DFT results

GGA-PBE gives Cs1 Mo1 O8 W1 Y1 in P3m1 (remark: doubtful) a harmonic average of the effective mass of holes over crystal directions of 3.762 m₀.
LDA gives As1 Cl4 N2 P1 in Cm a harmonic average of the effective mass of holes over crystal directions of 2.778 m₀.
GGA-PBEsol gives Co1 O4 Rh2 in Fd-3m (remark: doubtful: the gap is so narrow that the bands may be inverted) a harmonic average of the effective mass of holes over crystal directions of 0.580 m₀.
GGA-PBEsol predicts that Ge2 Si1 in I-4m2 ((110)-plane biaxial strain: -1%) has a harmonic average of the effective mass of holes over crystal directions of 0.115 m₀, a total energy per atom referenced to zero strain of 2.037 meV per atom and a mean in-plane stress σ∥ (positive = tensile) of -1.480 GPa.
BLYP predicts that Ga1 Mg1 O4 Sc1 in R3m (remark: doubtful) has a harmonic average of the effective mass of holes over crystal directions of 1.484 m₀.
PBE+D3(BJ) predicts that Mo1 Se4 W1 in Pmmn ((010)-plane biaxial strain: +1%) has a harmonic average of the effective mass of holes over crystal directions of 0.841 m₀, a total energy per atom referenced to zero strain of 2.599 meV per atom and a mean in-plane stress σ∥ (positive = tensile) of 2.180 GPa.
GGA-PBE predicts that O1 S3 Tl2 Y2 in Pm (under biaxial strain of +2% in the (001) plane, other dimensions fixed) has a harmonic average of the effective mass of holes over crystal directions of 0.471 m₀, a total energy per atom referenced to zero strain of 7.037 meV per atom and a mean in-plane stress σ∥ (positive = tensile) of 2.165 GPa.
LDA predicts that Pb2ZrTiO6 in P4/mmm (at 12 GPa) has a harmonic average of the effective mass of holes over crystal directions of 0.363 m₀.